Calculated properties

Compound  Space group  Theory  Saturation magnetization [T]
Na$_{2}$NpCl$_{6}$  P4$_{2}$/mnm, #136  r2SCAN+rVV10  0.14